{"compound": "U2CuP3S", "space_group": "P4/nmm", "method": "r²SCAN", "formation energy [eV per atom]": -1.09}
{"compound": "B1 Cr2 P1 S6", "space_group": "P21/m, monoclinic", "method": "PBE", "formation energy [eV per atom]": -0.60}
{"compound": "H3 In1 O3", "space_group": "Cc, monoclinic", "method": "r2SCAN+rVV10", "formation energy [eV per atom]": -1.40, "observed": "H3 In1 O3 (Im-3): formation enthalpy -895 kJ/mol, or -1.33 eV/atom (298 K)"}
{"compound": "Ag2 Rb1 S4 V1", "space_group": "P-42m, tetragonal", "method": "PBE", "formation energy [eV per atom]": -0.68}
{"compound": "ordered CuSe0.5S1.5", "space_group": "P21, monoclinic", "method": "r2SCAN+rVV10", "formation energy [eV per atom]": -0.18}
{"compound": "Lu2FeS4", "space_group": "I41/amd", "method": "r²SCAN", "formation energy [eV per atom]": -1.77}
{"compound": "Ba2 Ni3 O9 Sr2", "space_group": "C2, monoclinic", "method": "r²SCAN", "formation energy [eV per atom]": -2.08}
{"compound": "Ca1 H4 Na2", "space_group": "Cmmm, orthorhombic", "method": "r²SCAN", "formation energy [eV per atom]": -0.33}
{"compound": "Ba3CaAu2Bi2", "space_group": "Pn-3m", "system": "no spin", "method": "r2SCAN+rVV10", "formation energy [eV per atom]": -0.95}
{"compound": "As2 Ge1 K2", "space_group": "Ibam, orthorhombic", "method": "r2SCAN+rVV10", "formation energy [eV per atom]": -0.51}
{"compound": "Al1 Cs1 Te3", "space_group": "P21/c, monoclinic", "method": "r2SCAN+rVV10", "formation energy [eV per atom]": -0.79}
{"compound": "Hg1 Se1", "space_group": "Cmcm, orthorhombic", "method": "optB86b-vdW", "formation energy [eV per atom]": -0.09, "observed": "Hg1 Se1 (F-43m): formation enthalpy -10.4 kcal/mol (298 K)"}
{"compound": "C1 Fe1 Li2", "space_group": "P6/mmm, hexagonal", "system": "nonmagnetic calculation", "method": "r²SCAN", "formation energy [eV per atom]": 0.52}
{"compound": "KCaP3O9", "space_group": "P-6c2", "method": "r²SCAN", "formation energy [eV per atom]": -2.63}
{"compound": "Ga2 Mg1 Ni1", "space_group": "Cmcm, orthorhombic", "method": "r²SCAN", "formation energy [eV per atom]": -0.34}
{"compound": "karrooite (MgTi2O5)", "method": "r2SCAN+U", "formation energy [eV per atom]": -3.27, "observed": "formation enthalpy -2509.3 kJ/mol (298 K, solution calorimetry)"}
{"compound": "Cr1 F6 Ni1", "space_group": "I4/m, tetragonal", "method": "HSE06", "formation energy [eV per atom]": -2.55}
{"compound": "P2 S8 Sr3", "space_group": "P-3, trigonal", "method": "r²SCAN", "formation energy [eV per atom]": -1.37}
{"compound": "Ca3La2Pb3", "space_group": "P63/mcm", "method": "r2SCAN+rVV10", "formation energy [eV per atom]": -0.74}
{"compound": "Ba4 Mo13 N7 O14", "space_group": "R-3m, rhombohedral", "method": "r²SCAN", "formation energy [eV per atom]": -1.72}
{"compound": "Co2 Li1 Mn3 O8", "space_group": "C2/m, monoclinic", "method": "r²SCAN", "formation energy [eV per atom]": -1.88}
{"compound": "Cd2AuGaO4", "space_group": "P-3m1", "method": "PBE", "formation energy [eV per atom]": -0.90}
{"compound": "Fe3 Li3 Mn1 O8", "space_group": "R-3m, rhombohedral", "method": "r2SCAN+U", "formation energy [eV per atom]": -1.92}
{"compound": "I6 Os1 Pb2", "space_group": "P21/c, monoclinic", "method": "r2SCAN+rVV10", "formation energy [eV per atom]": -0.34}